DFT results

When interstitial H paired with Cl sitting off-centre in the Ru vacancy in Ru (P6_3/mmc) (96-site cell, pair separation 4.85 Å, no common host neighbours, Cl with 3 and H with 6 Ru neighbours) is calculated with r2SCAN, the change in the relaxation volume on pairing is -0.2 Å³, the largest displacement of a host atom is 0.08 Å, the Bader charge of Cl is -0.47 e, the shortest Cl-Ru distance is 2.30 Å, the displacement of Cl off the lattice site is 0.55 Å and the Bader charge of H is -0.19 e.
We ran r2SCAN on the Co-H pair (Co on Cu's site and interstitial H) in Cu (Fm-3m) (108-site supercell, 3.15 Å apart, sharing 3 host neighbours, H beside 6 Cu) and found that its change in the relaxation volume on pairing is 0.0 Å³, its largest displacement of a host atom is 0.04 Å, its Bader charge of Co is 0.19 e, its shortest Co-Cu distance is 2.52 Å, its displacement of Co off the lattice site is 0.02 Å and its Bader charge of H is -0.28 e.